DFT results

Compound, Case, Method, Remark, Result
amorphous InGaZnO4 with 6.9 OH groups/nm², "C atom (bonded to 3 H and N; one of 6 alike) of intact adsorbed Ga(NMe2)3, coverage 0.86 × 10¹⁴ cm⁻²", r2SCAN on r2SCAN+rVV10 geometries, "one small patch, and a learned potential made the glass; the surface is metastable, as it has a lower form; a bond of the surface opens", "C Bader charge (ground state) 0.39 e; C Bader charge (core-hole state, incl. hole charge) -0.75 e; increase in the adsorbate's Bader electron population with the core hole (an overestimate of the charge transfer) 0.13; range of initial-state C 1s core-level shifts among like atoms (max − min) 0.82 eV"
(101)-oriented α-cristobalite SiO2 with a single-silanol surface concentration of 4.9 × 10¹⁴ cm⁻², "C atom (bonded to 2 H, C and Al; C-C 1.54 Å, C-Al 1.97 Å) of intact adsorbed AlEt2Cl, coverage 0.61 × 10¹⁴ cm⁻²", r2SCAN on r2SCAN+rVV10 geometries, -, "C Bader charge (ground state) -0.59 e; C Bader charge (core-hole state, incl. hole charge) -1.33 e; increase in the adsorbate's Bader electron population with the core hole (an overestimate of the charge transfer) 0.08"